CsGeI₃(112̄0) with a KCl(100) overlayer by r2SCAN+rVV10 → work of separation 0.108 J/m², shortest distance across 3.45 Å, interface dipole -0.211 eV
Ag₂SiO₃(011) with a Ti(101̄0) overlayer by r2SCAN+rVV10 (remark: this method failed a lab check: work of separation) → work of separation 3.59 J/m²
BaO₂(001) with a NaMgF₃(010) overlayer by r2SCAN+rVV10 → work of separation 1.09 J/m², shortest distance across 2.05 Å, interface dipole 0.528 eV
rhombohedral CuAlO₂(011̄2) with a cubic GeTe(100) overlayer by r2SCAN+rVV10 → work of separation 0.552 J/m², shortest distance across 3.13 Å, interface dipole -0.0959 eV